{"compound": "Al4Ga4Mg5", "space_group": "I4/m, tetragonal", "method": "r2SCAN", "resistivity times mean free path along worst axis [×10⁻¹⁶ Ω m²]": 16.0}
{"compound": "IrNi2Sr", "space_group": "R-3m, rhombohedral", "method": "r2SCAN", "resistivity times mean free path along worst axis [×10⁻¹⁶ Ω m²]": 93.2, "spin polarisation of current [%]": 41}